Calculated properties

| formula | space group | case | theory | remark | result |
|---|---|---|---|---|---|
| Nb4VIr5 | P4/mmm | (110) surface, 8.0 Å film | HSE06 | doubtful: it includes the strain energy of another functional's geometry | surface energy per unit area 3.16 J m-2 |
| trigonal Mg2CdZn5O8 | P3m1, trigonal | neutral zinc vacancy (VZn) (site 2 of 5), 64-atom cell | r²SCAN+D3(BJ)-ATM | doubtful: the moment doesn't fit the electron count, so bands are partly filled on this k-mesh | net magnetic moment of the simulation cell (spin only) 1.851 μ_B; largest single-site spin moment (m_max) 0.426 μ_B |
| tetragonal SrMgGaGe2 | I-4m2, tetragonal | neutral magnesium vacancy (VMg), 25-atom cell, from the pure elements | r²SCAN+rVV10 | - | ΔEf 1.24 eV |
| monoclinic Ba4Si2Te7S | Pm, monoclinic | - | r2SCAN | - | volume 38.0 Å3/atom |
| monoclinic WOBr2I2 | C2/m, monoclinic | substitutional sulfur on the bromine site (SBr), 10% S | vdW-DF-cx | - | average DOS within approximately ±0.4 eV of the Fermi level 0.384 states/eV per atom |
| tetragonal ZrTi3Fe4 | P4/mmm, tetragonal | neutral antisite zirconium on the iron sublattice (ZrFe), 32-atom cell | r²SCAN+rVV10 | doubtful | average DOS within approximately ±0.4 eV of the Fermi level 0.488 states/eV per atom |
| tetragonal Ti2NiAl | I4/mmm, tetragonal | (100) slab, 8.2 Å film | r2SCAN | - | average nearest-neighbor distance 2.515 Å; z_max − z_min of the slab's atomic positions 6.148 Å; smallest interatomic separation 2.388 Å |
| tetragonal LaCu2 | I41/amd, tetragonal | - | SG4 | - | average DOS within approximately ±0.2 eV of the Fermi level 0.666 states/eV per atom |
| trigonal NiAuSnSb | P3m1, trigonal | (11-20) slab, 4.1 Å film | HISS+SOC | doubtful: it includes the strain energy of another functional's geometry | surface energy per unit area 0.80 J m-2 |
| NbW4S5Se5 | - | isolated sheet | HSE06 | - | calculated largest gap near EF 1.686 eV; calculated electronic gap between occupied and empty levels 0.000 eV |
| PtCuAl4 | C2/m | (001) surface, 7.0 Å film | r2SCAN | - | workfunction 4.52 eV |
| orthorhombic Ag6Au2Al | Immm, orthorhombic | - | AM05 | doubtful: it includes the strain energy of another functional's geometry | energy of mixing ΔE_mix (reference states: Ag8Al and Au8Al, both in space group I4/mmm) -30.39 meV atom⁻¹ |